Simulation summary

With PBEsol+DMFT, we obtain for C49 Si₂Ti [Cmcm] (+1% (100) biaxial strain) a maximum dynamically screened moment of a d shell in the paramagnetic state of 0.025 μB, a max. d-shell μ_inst of 1.633 μB and a m*/m_band of 1.105.

With PBEsol+DMFT, we obtain for FePt₃ [P4/mmm] a maximum dynamically screened moment of a d shell in the paramagnetic state of 2.872 μB and a max. d-shell μ_inst of 3.021 μB.

With PBEsol+DMFT, we obtain for NiAg5 [Cmmm] a maximum dynamically screened moment of a d shell in the paramagnetic state of 0.448 μB, a max. d-shell μ_inst of 0.992 μB and a m*/m_band of 2.005.

With PBEsol+DMFT, we obtain for Au₂GaMn [Fm3̄m] a maximum dynamically screened moment of a d shell in the paramagnetic state of 3.801 μB and a max. d-shell μ_inst of 3.895 μB.